First-principles data

Task: estimate the r2SCAN+rVV10 result for Fm-3m CaF2(110)/Fddd Sc2S3(001).
Answer: ideal work of separation (W_sep) 0.85 J/m^2, shortest nearest-neighbor distance across the interface 2.14 angstrom and interface dipole (ID) -2.88 eV

Q: What does r2SCAN+rVV10 give for I4/mmm Ba2ZrS4(110)/R-3m RbSmO2(10-14)?
A: The ideal work of separation (W_sep) is 0.82 J/m^2, the shortest nearest-neighbor distance across the interface is 1.95 angstrom and the interface dipole (ID) is 2.56 eV.